{"compound": "amorphous oxide of In and Ga in the atomic ratio 1:1", "system": "Ga atom (bonded to 5 O; 2.90 Å from the defect) at interstitial H (charge -1; as H on metal; nearest metals Ga at 1.5 Å, Ga at 1.7 Å, Ga at 2.9 Å, In at 3.0 Å and In at 3.3 Å)", "method": "LAK on r²SCAN geometries", "remark": "such values missed their lab check; a learned potential made the glass; usually not the lowest form at this charge", "quadrupole coupling C_Q of ⁷¹Ga [MHz]": -11.7}